{"compound": "Ag2ZnSnS4 (AZTS)", "space_group": "I-4, no. 82", "system": "Sb-for-Sn substitution", "method": "r2SCAN with HSE06 band edges", "PL FWHM (300 K, hole capture, initial charge 0) [eV]": 0.34}
{"compound": "wurtzite gallium monophosphide", "space_group": "P63mc, no. 186", "system": "vacancy on the P sublattice", "method": "r2SCAN with HSE06 band edges", "remark": "further charges may be stable", "luminescence band width at 300 K for capture of an electron by the defect with charge +1 [eV]": 0.32}
{"compound": "antiferrodistortive strontium titanium oxide", "system": "vacancy on the Ti sublattice", "method": "r2SCAN with HSE06 band edges", "remark": "further charges may be stable; By its imaginary polar vibration the perfect crystal would distort at 0 K, and these numbers are for the undistorted form", "luminescence band width at 300 K for capture of an electron by the defect with charge +1 [eV]": 0.78}
{"compound": "DyTb2Cs3S6", "space_group": "C2/m, no. 12", "system": "Mg-for-Tb substitution", "method": "r2SCAN+rVV10 with HSE06 band edges", "luminescence band width at 300 K for capture of an electron by the defect with charge 0 [eV]": 0.50}